First-principles data

formula & symmetry & case & method & remark & highest Γ-point phonon frequency [1/cm] \\
\hline
PtCd₂BaSi & I4mm & - & HSE06 & without LO-TO splitting & 320 \\
Sn₂Cu₂Ag & P-6m2 & - & PBEsol & without LO-TO splitting & 208 \\
MoNbVP₃ & R3 & -1.6% equibiaxial strain in (0001) & HSE06 & without LO-TO splitting & 432 \\
TiV3Mo2C3 & P3m1 & - & MACE-MPA-0 (machine-learned potential) & without LO-TO splitting & 595 \\